Computed values

| Formula | Symmetry | Case | Theory | Result |
|---|---|---|---|---|
| CCo2Sc | P6_222, #180 | - | DFT (PBEsol) | density of states within about 0.4 eV of the Fermi level 0.861 states/eV per atom |
| CoPb3Zr5 | P6_3/mcm, #193 | copper incorporated on the cobalt sublattice, 1-in-4 replacement | DFT (PBEsol) | substitution energy 0.16 eV |
| Br2Li4NNa | R-3m, #166 | - | DFT (PBEsol) | electron effective mass 0.31 m_e |
| Ag3Ca2Mg | P-3m1, #164 | - | PET-OMAD-S (machine-learned potential) | elastic constant C44 9.84 GPa; Poisson's ratio (Hill average) 0.361; longitudinal speed of sound in a polycrystal 3.442 km/s; transverse speed of sound in a polycrystal 1.604 km/s; elastic Debye temperature 191.7 K |